Computed values

When Ge on N's site in wurtzite AlN [P63mc] (charge 0, spin 1/2, about C1 symmetry, nucleus: Al with 3 N at 1.88 to 1.89 Å and 1 Ge at 2.26 Å, 2.26 Å from the atom with the most spin) is calculated with r2SCAN on HSE06 geometries, the ²⁷Al C_Q is 3.07 MHz and the ∫(ρ↑ − ρ↓) dV over the atom's Voronoi cell is 0.004 electrons.